Computed values

Within r2SCAN+rVV10//rev-vdW-DF2, CH3NH* → CH3* + NH* on the Si-terminated TiSi(210) surface (b < c < a) (remark: not checked against measurements) is found to have a ΔE_rxn (species adsorbed separately) of -0.75 eV. Within PBE0-D3(BJ)//ωB97X-D3(BJ), the gas-phase dissociative ionization e⁻ + 1-C6H12 → CH2CHCH2CH2 + C2H5⁺ + 2 e⁻ (parent molecule: 1-hexene) is found to have a thermodynamic threshold (T = 0 K) of 11.75 eV. The reaction Si3H8(g) → SiH(SiH3)2* + H* (dissociative adsorption; SiH(SiH3)2 goes to the Ge atom and H to the Si atom) at neighbouring atoms of two dimers in one row (bare Si and bare Ge) on clean silicon (001) surface with a 2×1 reconstruction (surface supercell of 2.36 nm²) was studied in r2SCAN+rVV10 (remark: a state with two lone dangling bonds may have a lower, spin-polarized form), where its new Si-Ge bond length in the product equals 2.39 angstrom and its new H-Si bond length in the product equals 1.49 angstrom. the gas-phase reaction CdEt2 → CdHEt + C2H4 was studied in PBE0-D3(BJ) (remark: not checked against measurements), where its Δ‡H at 298 K (one step) equals 207.2 kJ/mol and its Δ‡S (one step, 298 K, 1 bar) equals -7 J/(mol K). Within B2GP-PLYP-D3(BJ)//ωB97X-D3(BJ), gaseous AlCl (name: aluminium monochloride) is found to have a vertical IE of 9.24 eV and an adiabatic ionization energy of 9.13 eV. B on Si's site next to Ge on Si's site in α-quartz SiO2 (P3221) (charge +1, spin 1, about C1 symmetry, nucleus: O with 1 B at 1.43 Å and 1 Ge at 1.79 Å, 2.49 Å from the atom with the most spin) was studied in DD-PBE0 on HSE06 geometries (remark: HSE06, which gave the structure, may spread the hole too far), where its ¹⁷O isotropic hyperfine coupling constant equals -36.2 MHz, its ¹⁷O anisotropic HFCC A_aniso (A∥ = A_iso + 2A_aniso) equals -34.1 MHz, its ¹⁷O NQCC equals 7.05 MHz and its Voronoi atomic spin population ρ equals 0.420 electrons. the aqueous cleavage of the Si-N bond of Si(NH2)2(OH)-NHSiH3 (a cluster model of silicon nitride) by HO2⁻ (keeping its O-O bond) (3 additional explicit H₂O, etchant at 1 mol L⁻¹, associative reaction path) was studied in ωB97M-V/SMD//B3LYP-D4 (remark: this method missed its lab check; ωB97M-V's Si-N barriers are far below those from measured etch rates), where its ΔG‡ component at 25 °C from the electronic energy in vacuum equals 20.4 kJ/mol, its contribution of implicit solvation to the free energy of activation at 25 °C equals -41.6 kJ/mol, its ZPE part of the Gibbs barrier (25 °C) equals 14.1 kJ/mol, its thermal enthalpy correction to ΔG‡ (excluding ZPE) at 25 °C equals -1.6 kJ/mol and its entropy term (-TΔS) of the free energy barrier at 25 °C equals 54.2 kJ/mol. Within r²SCAN, a Zn atom (bonded to 4 O; 1.81 Å from the defect) at an O vacancy (charge +2; the missing O was bonded to 2 Ga and 2 Zn; nearest metals Zn at 1.8 Å, Zn at 2.5 Å, Ga at 2.5 Å, Ga at 2.6 Å and Zn at 3.5 Å) in amorphous InGaZnO4 of low density (5.24 g/cm³) (remark: such values missed their lab check; a learned potential made the glass; includes a lasting rearrangement of the glass) is found to have a ⁶⁷Zn quadrupolar coupling constant C_Q of 23.1 MHz and an EFG asymmetry parameter η of 0.08. Within ωB97M-V/SMD//B3LYP-D4 with 12 explicit outer waters and a learned potential's vibrations, the aqueous conversion of [In(NO3)(H2O)5]²⁺ (octahedral, singlet, ligand bound by 1 O) to [In(NO3)(H2O)6]²⁺ (capped trigonal prismatic, singlet, ligand bound by 1 O) (balanced by liquid water; ligand, in any protonation state: nitrate) (remark: not checked against measurements; unsure by about 10 kJ/mol) is found to have a standard-state Gibbs free energy change (25 °C) of 2.0 kJ/mol. The reaction O-[C3H9Si]* + HfI4 → O-HfI3* + [C3H9Si]I at a full inhibitor layer of (dimethylamino)trimethylsilane (bound by SiMe3(NMe2) + H* → SiC3H9* + C2H7N; 2.5 per nm²) on amorphous HfO2 with 6.7 OH per nm² (1.19 nm² cell, gas at 10 Pa) was studied in transition-state theory on HSE06-D3(BJ)//r2SCAN+rVV10 (remark: not checked against measurements; from a constrained structure, not a true saddle; one patch of a glass that a learned potential made; with estimated vibrations), where its log10 of the net turnover frequency in s⁻¹ at 150 °C, neglecting competing reactions equals 1.4, its log10 of the net turnover frequency in s⁻¹ at 250 °C, neglecting competing reactions equals 3.3 and its log10 of the net turnover frequency in s⁻¹ at 350 °C, neglecting competing reactions equals 2.9. A Si atom (in H2ISi; bonded to 2 H and I, and to Ta of the surface) of reacted SiH2I2 (split into H2ISi (on Ta) and I (on Ta)) on distorted, bare (100) slab of cubic TaN (surface coverage 0.65 nm⁻²) was studied in r2SCAN on r2SCAN+rVV10 geometries (remark: the thin slab distorts; the surface is metastable, as it has a lower form; other products may be lower), where its Bader charge on Si in the ground state equals 1.38 e, its Bader charge of Si with the core hole (hole charge included) equals 0.61 e and its ΔN_Bader of the adsorbate (core-hole state minus ground state, overestimates charge transfer) equals 0.87. Within r2SCAN+rVV10, one H2 molecule in amorphous organosilicate dielectric (SiCOH) averaging 0.67 methyl groups per silicon atom (simulated as Si27C18O45H54) (at the minimum-energy site of one simulation cell, centre 3.07 Å from the closest atom of the guest-free glass, closest contact H···O = 2.88 Å) (remark: not checked against measurements; the glass is a bond-switching model) is found to have an insertion energy (from the gas phase, negative when bound) of -0.11 eV and a solution-energy zero-point correction ΔE_ZPE of 0.04 eV.